First-principles data

K2Na3InO4 (Pnnm) / r²SCAN / shear modulus G: 25.0 GPa / Young modulus: 64.2 GPa / lateral contraction ratio ν: 0.28 / crystal density: 3.28 g/cc / bulk modulus B: 48.0 GPa / elastic anisotropy (universal index): 0.24